Within transition-state theory on r2SCAN+rVV10, isopropoxodimethylaluminium adsorbed on a full inhibitor layer of acetylacetone (enol) (bound by Hacac + OH* → C5H7O2* + H2O; 3.6 per nm²), less one molecule per cell, on amorphous Al₂O₃ with 7.2 OH/nm² (1.11 nm² cell) (remark: not checked against measurements; a better pose may have been missed; one patch of a glass that a learned potential made; the slab has a lower form; with estimated vibrations) is found to have an Arrhenius E_des for intact molecular desorption at 250 °C of 1.32 eV, a log10 of the frequency factor for molecular desorption in s⁻¹ at 250 °C of 20.6, a log10 of the molecular desorption rate constant in s⁻¹ at 150 °C of 4.9, a log10 of the molecular desorption rate constant in s⁻¹ at 250 °C of 7.9 and a log10 of the molecular desorption rate constant in s⁻¹ at 350 °C of 10.0.
The reaction Ti(hfac)2* + Hhfac(g) → Ti(hfac)3* + H* (on O) at a top Ti atom (originally bonded to 5 O) on bare rutile TiO2(110) (1.15 nm² cell) was studied in RPBE//r2SCAN+rVV10 (remark: not checked against measurements; a state may be metastable; crowded by its periodic images; sensitive to the slab's thickness), where its energy change on ligand uptake equals 1.50 eV.